O2 on GaN(0001) with one in four top Ga atoms left bare and the other three H-capped, molecularly adsorbed at 0.95 per nm²
functional: ωB97M-V//r²SCAN+rVV10
remark: not checked against measurements; the slab has an unscreened polarization field; at best metastable, as a reacted form is lower in r2SCAN+rVV10
adsorption energy (negative if bound): -0.30 eV

rhombohedral Bi2Se3 (R-3m), interstitial Zn
functional: r²SCAN+rVV10 with HSE06 band edges + a hydrogenic model with r²SCAN's band mass
remark: a lower state may be missing; spin-orbit coupling matters here, and is left out; this method missed its lab check
transition level above valence band (+2/+1): 0.80 eV
transition level below conduction band (+2/+1): 0.00 eV
transition level above valence band (+1/0): 0.81 eV
transition level below conduction band (+1/0): 0.00 eV

zincblende gallium arsenide (F-43m, No. 216), Ga_As-H_i pair, lowest-energy structure taken separately for each charge
functional: HSE
lowest principal value of the elastic dipole (positive if it expands the crystal) (charge -1, Fermi level at the valence band top): 4.5 eV
middle principal value of the elastic dipole (positive if it expands the crystal) (charge -1, Fermi level at the valence band top): 5.6 eV
highest principal value of the elastic dipole (positive if it expands the crystal) (charge -1, Fermi level at the valence band top): 5.7 eV

GaAl3P4 (P-43m), Ge on Ga's site, an ordered alloy
functional: HSE
remark: this method missed its lab check
transition level above valence band (+1/0): 2.13 eV
transition level below conduction band (+1/0): 0.18 eV